LDA predicts that hexagonal CuIn<sub>2</sub>GeO<sub>6</sub> in No. 187 has a calculated density of 6.739 g/cm^3, a mean distance to the closest neighbouring atom of 1.932 Å, a unit-cell parameter a of 3.397 Å, a c of 11.39 Å and a mean distance between the copper site and the 5 closest atoms of 1.948 Å.
PET-OMat-S (machine-learned potential) predicts that monoclinic LiVSSe in No. 8 has a mean atomic volume of 16.3 Å³/atom.
GGA-PBEsol gives orthorhombic Ag<sub>3</sub>Al<sub>5</sub> in No. 38 a longest Al bond length in the first coordination shell of 2.899 Å.
GGA-PBE gives MgSc2V2Cd in Cmmm (+2.4% biaxial strain in the (001) plane) an E(ε) − E(0) of 4.243 meV atom⁻¹ and an average in-plane stress (tensile positive) of 1.389 GPa.